Computed values

## WGeSi [Cmcm], +2% biaxial strain in the (010) plane
LAK results
cell volume per atom: 14.9 Å³ per atom

## tetragonal SiO₂ (silicon dioxide) [I4₁/amd, #141]
LDA results
remark: doubtful: it includes the strain energy of another functional's geometry
formation energy from the elements: -2.97 eV atom⁻¹
measured: SiO2 (cristobalite): formation enthalpy = -909.5 kJ/mol (298 K, marked uncertain)

## orthorhombic WNbO₅ [Amm2, #38]
PBEsol results
cell volume per atom: 13.5 Å³ per atom

## hexagonal MoWS₃Te [P6̄m2, #187]
RPBE results
remark: doubtful: the gap is so narrow that the bands may be crossed or inverted
theoretical direct band gap: 0.709 eV

## SnZrS₄, free-standing 2D crystal
PBEsol results
electron affinity: 6.36 eV

## monoclinic Zr₅HfN₆ [C2/m, #12], (100) in-plane biaxial strain of +1%
PBEsol results
maximum first-shell Zr–neighbour separation r_max: 2.320 Å
ε⊥ (normal to the (100) plane): -0.621 %

## cubic In (indium) [Im3̄m, #229]
PBE results
density of states within about 0.2 eV of the Fermi energy: 0.462 states/eV per atom
avg. Fermi velocity vF: 15.14 10⁵ m/s

## monoclinic NiPdGeSi [Pm, #6], +0.8% [100] uniaxial strain
PBEsol results
cell volume per atom: 13.8 Å³ per atom